Computed values

Calculations on Ag1 Co1 La2 (space group No. 11) with r2SCAN yield a shortest La nearest-neighbour distance of 2.610 Å and a maximum first-shell bond length around lanthanum of 2.976 Å.
With r2SCAN, we obtain for double perovskite LiLa2RuO6 a shortest La nearest-neighbour distance of 2.406 Å and a maximum first-shell bond length around lanthanum of 2.749 Å.